When one impact of a neutral 5 eV H atom on clean (0001)-oriented ruthenium surface (incident along the normal, aimed at a point 0.1 Å from the highest Ru atom, on a line that passes 0.10 Å from Ru at the top and 1.48 Å from Ru 2.0 Å below the top, slab at 0 K, depths below the host's highest atom, negative above it) is calculated with r2SCAN molecular dynamics (remark: one trajectory, not a mean; leaves out the loss to the electrons, which may be larger), the distance from the projectile to its nearest atom (at 10.3 fs) is 2.43 Å.

When one impact of a neutral 12 eV He atom on clean Si(100) surface with the p(2×2) buckled-dimer reconstruction (incident along the normal, on a line that passes 1.79 Å from Si at the top and 0.84 Å from Si 1.4 Å below the top, slab at 0 K, depths below the host's highest atom, negative above it) is calculated with r2SCAN molecular dynamics (remark: one trajectory, not a mean), the distance from the projectile to its nearest atom (at 18.8 fs) is 1.60 Å, the distance from the projectile to its nearest atom (at 22.6 fs) is 1.34 Å, the distance from the projectile to its nearest atom (at 28.7 fs) is 1.32 Å, the distance from the projectile to its nearest atom (at 35.2 fs) is 1.87 Å, the distance from the projectile to its nearest atom (at 41.9 fs) is 2.48 Å and the distance from the projectile to its nearest atom (at 48.2 fs) is 3.42 Å.

We ran r2SCAN molecular dynamics on one impact of a neutral 50 eV Ar atom on clean m-HfO$_{2}$($\bar{1}$11) (incident along the normal, on a line that passes 0.80 Å from O 1.2 Å below the top and 1.59 Å from Hf 1.2 Å below the top, slab at 0 K, depths below the host's highest atom, negative above it) (remark: one trajectory, not a mean) and found that its distance from the projectile to its nearest atom (at 0.8 fs) is 3.72 Å, its distance from the projectile to its nearest atom (at 5 fs) is 3.23 Å, its distance from the projectile to its nearest atom (at 9.2 fs) is 2.81 Å, its distance from the projectile to its nearest atom (at 13.4 fs) is 2.29 Å, its distance from the projectile to its nearest atom (at 17.7 fs) is 1.75 Å and its distance from the projectile to its nearest atom (at 22.7 fs) is 1.51 Å.

We ran r2SCAN molecular dynamics on one impact of a neutral 15 eV He atom on bare W(100) (incident along the normal, on a line that passes 1.16 Å from W at the top and 1.63 Å from W at the top, slab at 0 K, depths below the host's highest atom, negative above it) (remark: one trajectory, not a mean) and found that its distance from the projectile to its nearest atom (at 0.5 fs) is 3.52 Å, its distance from the projectile to its nearest atom (at 2.9 fs) is 2.92 Å, its distance from the projectile to its nearest atom (at 5.3 fs) is 2.33 Å, its distance from the projectile to its nearest atom (at 7.8 fs) is 1.80 Å, its distance from the projectile to its nearest atom (at 10.5 fs) is 1.39 Å and its distance from the projectile to its nearest atom (at 13.9 fs) is 1.38 Å.

We ran r2SCAN molecular dynamics on one impact of a neutral 35 eV Ar atom on free sheet of graphene (incident along the normal, aimed at a point 0.1 Å from the middle of the widest gap between the top atoms, on a line that passes 1.32 Å from C at the top and 1.36 Å from C at the top, slab at 0 K, depths below the host's highest atom, negative above it) (remark: one trajectory, not a mean) and found that its distance from the projectile to its nearest atom (at 62.7 fs) is 3.27 Å, its distance from the projectile to its nearest atom (at 85.6 fs) is 3.45 Å and its distance from the projectile to its nearest atom (at 108.9 fs) is 3.84 Å.

We ran r2SCAN molecular dynamics on one impact of a neutral 4 eV Xe atom on clean (111)-oriented platinum surface (incident at 45° from the normal, on a line that passes 1.63 Å from Pt at the top and 1.95 Å from Pt at the top, slab at 0 K, depths below the host's highest atom, negative above it) (remark: one trajectory, not a mean) and found that its distance from the projectile to its nearest atom (at 159.9 fs) is 2.45 Å, its distance from the projectile to its nearest atom (at 171.9 fs) is 2.46 Å, its distance from the projectile to its nearest atom (at 243.9 fs) is 2.82 Å, its distance from the projectile to its nearest atom (at 315.9 fs) is 3.32 Å, its distance from the projectile to its nearest atom (at 387.9 fs) is 4.23 Å and its distance from the projectile to its nearest atom (at 459.9 fs) is 4.78 Å.

We ran r2SCAN molecular dynamics on one impact of a neutral 25 eV Ar atom on rearranged form of amorphous SiO2 with F (incident along the normal, aimed at a point 0.1 Å from the middle of the widest gap between the top atoms, on a line that passes 1.84 Å from F 0.5 Å below the top and 1.56 Å from O 1.2 Å below the top, slab at 0 K, depths below the host's highest atom, negative above it) (remark: one trajectory, not a mean; a learned potential made the glass) and found that its distance from the projectile to its nearest atom (at 1.2 fs) is 3.25 Å, its distance from the projectile to its nearest atom (at 7.1 fs) is 2.74 Å, its distance from the projectile to its nearest atom (at 13 fs) is 2.31 Å, its distance from the projectile to its nearest atom (at 19.2 fs) is 2.06 Å, its distance from the projectile to its nearest atom (at 25.8 fs) is 1.97 Å and its distance from the projectile to its nearest atom (at 32.8 fs) is 2.25 Å.

When one impact of a neutral 5 eV H atom on restructured model of amorphous Si$_{3}$N$_{4}$ containing NH$_{2}$ and NH (incident along the normal, on a line that passes 1.12 Å from N 4.2 Å below the top and 0.41 Å from Si 5.2 Å below the top, slab at 0 K, depths below the host's highest atom, negative above it) is calculated with r2SCAN molecular dynamics (remark: one trajectory, not a mean; a learned potential made the glass), the distance from the projectile to its nearest atom (at 12.5 fs) is 1.73 Å, the distance from the projectile to its nearest atom (at 14.6 fs) is 1.33 Å, the distance from the projectile to its nearest atom (at 18.1 fs) is 1.16 Å, the distance from the projectile to its nearest atom (at 23.1 fs) is 1.54 Å, the distance from the projectile to its nearest atom (at 34.5 fs) is 1.18 Å and the distance from the projectile to its nearest atom (at 46.3 fs) is 1.60 Å.

We ran r2SCAN molecular dynamics on one impact of a neutral 25 eV H atom on single-layer MoS$_{2}$ (incident along the normal, on a line that passes 1.44 Å from S at the top and 1.89 Å from S at the top, slab at 0 K, depths below the host's highest atom, negative above it) (remark: one trajectory, not a mean) and found that its distance from the projectile to its nearest atom (at 0.1 fs) is 3.02 Å, its distance from the projectile to its nearest atom (at 1 fs) is 2.49 Å, its distance from the projectile to its nearest atom (at 1.9 fs) is 2.01 Å, its distance from the projectile to its nearest atom (at 2.9 fs) is 1.63 Å, its distance from the projectile to its nearest atom (at 3.8 fs) is 1.43 Å and its distance from the projectile to its nearest atom (at 4.7 fs) is 1.50 Å.